formula; symmetry; case; method; remark; result; lab value
rhombohedral Na8SF6; R-3, No. 148; -; r2SCAN; without LO-TO splitting; top zone-centre optical mode 332 1/cm; -
orthorhombic Cs2Cu2Cl2IBr; Amm2, No. 38; -; r2SCAN+D4; -; calculated band-gap energy 2.16 eV; -
wurtzite BAs; P6_3mc, No. 186; -3% uniaxial deformation along [0001]; r2SCAN; -; calculated band-gap energy 1.09 eV; unstrained BAs (zincblende, F-43m): band gap = 1.82 eV
monoclinic Sr2SnPbSi; Pm, No. 6; +2.4% (010) biaxial strain, out-of-plane dimension fixed; r2SCAN; -; calculated band-gap energy 0.00 eV; -
tetragonal CaLa2Zn; P4/mmm, No. 123; -0.8% (100) biaxial strain; PET-OMat-S (machine-learned potential); -; V/N 33.4 Å^3/atom; -
Cu2ZnGeTe4; I-4; +0.5% biaxial strain in the (110) plane; PBEsol; -; calculated band-gap energy 0.00 eV; -
orthorhombic PbSn3Se4; Cmmm, No. 65; -; r2SCAN; -; V/N 27.8 Å^3/atom; -
rhombohedral LiYSSe; R3m, No. 160; -; LDA; without LO-TO splitting; top zone-centre optical mode 296 1/cm; -